DFT results

Formula  Symmetry  Functional  Elastic constant C33 [GPa]  Elastic constant C44 [GPa]  Poisson's ratio (Hill average)  Longitudinal speed of sound in a polycrystal [km/s]  Transverse speed of sound in a polycrystal [km/s]  Elastic Debye temperature [K]
CCu2Ta2  No. 166  DFT (r2SCAN)  254.9  87.97  0.314  4.892  2.546  355.9
BaCa2CdMgZn2  No. 160  DFT (r2SCAN)  23.31  10.31  0.319  3.185  1.642  174.6